* BaLaPd2Ga2, thin film exposing the (11-20) face, about 9 Å thick, with Al for the outermost Ga: DFT-PBEsol mean distance to the nearest neighbour 2.694 Å, height between the outermost atoms 6.986 Å, distance from a replaced site to the nearest atom of the rest of the film 2.452 Å
* (001)-oriented BaPtGa surface (P2_13), 6.8 Å film: DFT-r2SCAN mean distance to the nearest neighbour 2.624 Å, distance between the film's outermost nuclei 5.305 Å, shortest distance between two atoms 2.386 Å